formula & symmetry & functional & result \\
\hline
Sr3CaO4 & Cmmm & r2SCAN & largest ωLO among the polar modes 496 cm⁻¹ \\
La3NiPd2Sn3 & P-62m & PBEsol+SOC & intrinsic resistivity at 300 K 43.0 μΩ-cm \\